Sr2PbSnO6 [P21/c], neutral Sn vacancy, 40-atom cell
functional: r²SCAN+rVV10
total spin moment ms of the cell: 4 Bohr magnetons
maximum site-projected spin moment: 0.664 Bohr magnetons